compound	case	method	remark	E_TS relative to the gas-phase reactant [eV]
the reaction HCOOH* → CHOH* + O* on Ru(0001) precovered with 1.9 (Cp) per nm²	1.59 nm² cell	RPBE//rev-vdW-DF2	any barrier to entering the layer is left out	1.06
reaction MoCp(CO)2(NO)* → MoCp(CO)(NO)* + CO* on Mo(110) precovered with 9.1 CO per nm²	periodic surface cell of 1.75 square nanometres	r²SCAN+rVV10//rev-vdW-DF2	the same calculation in rev-vdW-DF2 missed its lab check on clean surfaces' barriers; the barrier may be too high, as the path starts above the reactants' lowest state; any barrier to entering the layer is left out	-4.18
the reaction (CH3)2NNH2* → CH3N(CH2)NH2* + H* on Rh(111) precovered with 3.0 CH2CHCH2 per nm²	1.01 nm² cell	rev-vdW-DF2	this method missed its lab check on clean surfaces' barriers; the barrier may be too high, as the path starts above the reactants' lowest state; the layer rearranges into a higher form than its reference, and a lower one may exist; any barrier to entering the layer is left out	0.00
reaction chd* → cyclo[CH2CHCHCHCHCH]* + H* on Ir(111) precovered with 1.9 (EtCp) per nm²	1.61 nm² cell, chd: 1,3-cyclohexadiene	optB88-vdW//rev-vdW-DF2	the same calculation in rev-vdW-DF2 missed its lab check on clean surfaces' barriers; any barrier to entering the layer is left out	-1.46